First-principles data

Crystal  Space group  Case  Method  Result
anhydrite (CaSO4)  Cmcm  +0.5% biaxial strain in the (100) plane  r²SCAN+rVV10  CBM effective mass 0.52 m₀
VTaS2Se2  -  2D sheet, on the lattice of TaNbS2Se2  WC  WF 5.13 eV
Ga6Al2Te3Se3S2  No. 6  at 1.5 GPa  HSE06@PBE  calculated smallest valence-to-conduction band gap at the same k-point 1.475 eV
Cu2AuAsTe4  No. 111  -  PET-MAD-S 1.6 (machine-learned potential)  E_f -0.02 eV/atom